DFT results

PBEsol predicts that the (010) surface of Mg2HgZnSe4 (Cm) (4.2 Å film) has an average nearest-neighbor distance ⟨dNN⟩ of 2.448 angstrom, a height difference between the highest and lowest nuclei in the film of 2.908 angstrom and a shortest interatomic contact of 2.361 angstrom.